## AlF-covered Ru(0001), periodic surface cell of 1.02 square nanometres
rev-vdW-DF2 results
remark: not checked against measurements; at best metastable in rev-vdW-DF2; lies above a mixture of thinner and denser layers in rev-vdW-DF2
E_ads per adsorbate at 12.8 nm⁻² (average, negative = bound): -3.06 eV